Q: What does DFT-LDA give for trigonal Ge<sub>3</sub>Cl<sub>2</sub>Br<sub>4</sub> (P-3m1) (under biaxial strain of +2.4% in the (0001) plane)?
A: The electron effective mass m* is 0.46 mₑ.

Task: estimate the r2SCAN+rVV10 result for monoclinic ordered SnSe<sub>0.5</sub>Te<sub>0.5</sub> (Cm) (using the Pb<sub>2</sub>SeTe cell parameters).
Answer: electron effective mass m* 0.22 mₑ

Q: What does DFT (PBEsol) give for tetragonal AgCuAl<sub>2</sub>S<sub>4</sub> (I-42m) (at 15 GPa)?
A: The electron effective mass m* is 0.50 mₑ.

Task: estimate the rVV10 result for trigonal ordered Ga<sub>0.5</sub>Al<sub>0.5</sub>BP<sub>2</sub> (P3m1).
Answer: electron effective mass m* 0.41 mₑ

Q: What does DFT (PBEsol) give for rhombohedral Pb<sub>2</sub>HgZn<sub>2</sub>Te<sub>5</sub> (R3m) (remark: doubtful: the gap is so narrow that the bands may be inverted)?
A: The electron effective mass m* is 0.38 mₑ.

Task: estimate the r2SCAN+D3(BJ) result for rhombohedral carbon ditelluride (CTe<sub>2</sub>) (R-3m).
Answer: electron effective mass m* 0.85 mₑ

Task: estimate the HSE06+D3 result for triclinic C<sub>18</sub>H<sub>16</sub>N<sub>2</sub>O<sub>4</sub> (P-1) (under biaxial strain of -1% in the (100) plane) (remark: doubtful).
Answer: electron effective mass m* 3.07 mₑ

Task: estimate the MS2 result for half-Heusler TiPtGe (F-43m) (under biaxial strain of +1.2% in the (110) plane) (remark: doubtful).
Answer: electron effective mass m* 0.57 mₑ

Task: estimate the vdW-DF2 result for C10O10Mn2 (C2/c) (remark: doubtful).
Answer: electron effective mass m* 3.85 mₑ

Q: What does DFT (PBEsol) give for orthorhombic Lu<sub>2</sub>Cu<sub>2</sub>SrPbS<sub>6</sub> (Amm2) (+0.75% strain applied along the [100] axis)?
A: The electron effective mass m* is 0.62 mₑ.

Task: estimate the r2SCAN meta-GGA result for tetragonal AgCd<sub>2</sub>GaS<sub>4</sub> (I-42m).
Answer: electron effective mass m* 0.16 mₑ

Q: What does vdW-DF-cx give for monoclinic GeSc<sub>2</sub>S<sub>4</sub> (C2/m) (using the GeIn<sub>2</sub>S<sub>4</sub> cell parameters)?
A: The electron effective mass m* is 0.71 mₑ.